DFT-PBEsol predicts that Cr4AlB6 in Cmmm has a mean density of states in a window of roughly ±0.4 eV centred on E_F of 0.527 states/eV per atom. DFT-r2SCAN predicts that a neutral Ag vacancy (4-fold site) in Ba2Ag3In4Ga in P-4m2 (30-atom cell) has a mean density of states in a window of roughly ±0.4 eV centred on E_F of 0.513 states/eV per atom. WC predicts that Pb on the In site (Pb_In) in ordered In0.5Ga0.5S0.5Se0.5 in P2/m, #10 (1/8 substitution) (remark: doubtful: it includes the strain energy of another functional's geometry) has an energy of substitution of 0.9 eV. DFT-PBEsol gives ordered Na0.25Li0.75BeSb in I4mm, #107 a reciprocal of the direction-averaged inverse hole effective mass of 0.235 m₀, a G_VRH of 20.53 GPa, a VRH-averaged elastic modulus E of 52.90 GPa, a maximum zone-centre vibrational frequency of the computational cell of 482.9 cm⁻¹, a mixing energy relative to NaBeSb and LiBeSb in the P4/nmm structure of 15.34 meV per atom and a polycrystalline Poisson's ratio ν (Hill average) of 0.288.